DFT results

Compound, Symmetry, System, Theory, Remark, Result
MnCl2, -, ultrathin sheet, rVV10, not the ground state, electron affinity 4.82 eV
NiPtSi2, "Pmn2_1, no. 31", -3% strain applied along the [010] axis, GGA-PBEsol, -, lattice constant a 3.551 Å; lattice constant b 5.180 Å; lattice constant c 5.792 Å; density 9.663 g/cm³; mean distance to the nearest neighbour 2.344 Å; shortest distance from Ni to its first shell of neighbours 2.356 Å
BiLi5O, "F-43m, no. 216", at 8 GPa, HSE06@PBE, -, computed band gap 1.53 eV
LiIrAl2, Fm-3m, -, GGA-PBEsol, -, density of states within about 0.2 eV of the Fermi level 0.383 states/eV per atom; mean Fermi velocity 7.723 10⁵ m/s
ordered Sn0.5Si0.5O2, "P2_1, no. 4", +2.4% strain applied along the [100] axis, HSE06@PBE, -, computed band gap 4.24 eV
AgAlO2, Pna21, -1.2% biaxial strain in the (010) plane, GGA-PBEsol, -, longest distance from Ag to its first shell of neighbours 2.466 Å; strain normal to the (010) plane 1.376 %
ordered Mg0.5Cd0.5Cl2, "P2/m, no. 10", -, PBE+D3(BJ), -, lowest optical phonon at the zone centre (negative if imaginary) 64.66 cm⁻¹; mean electronic relative permittivity 3.179; long-wavelength refractive index (mean over directions) 1.783
SnZrSe4, -, ultrathin sheet, rev-vdW-DF2, -, work function 6.07 eV
Ta3HfO8, "Cmmm, no. 65", -, GGA-PBE, doubtful: it includes the strain energy of another functional's geometry, formation energy -2.70 eV per atom
Sn2SbAsTe5, P3m1, -, optB88-vdW, -, volume 32.8 Å³ per atom
TaNbTi2Al12, Pmmm, -, GGA-PBEsol, -, volume 15.6 Å³ per atom
BaSrTi2O6, P4/mmm, "+1% uniaxial strain along [001], other dimensions held", GGA-PBE, -, "energy relative to the unstrained cell 0.975 meV/atom; uniaxial stress, positive in tension 2.772 GPa"
GeSi3, R3m, at 3 GPa, GGA-PBEsol, -, lattice constant a 3.847 Å; lattice constant c 18.83 Å; density 3.237 g/cm³; mean distance to the nearest neighbour 2.342 Å; shortest distance from Si to its first shell of neighbours 2.328 Å; longest distance from Si to its first shell of neighbours 2.383 Å
Cd2CrO4, I4/mmm, -, r²SCAN, -, net magnetic moment 0.29 μB per atom
WTaTe4, "P-6m2, no. 187", -, MACE-MPA-0 (machine-learned potential), doubtful: it includes the strain energy of another functional's geometry, formation energy -0.23 eV per atom
ZrNb2N3, "P-3m1, no. 164", -, GGA-PBE, -, computed band gap 0.00 eV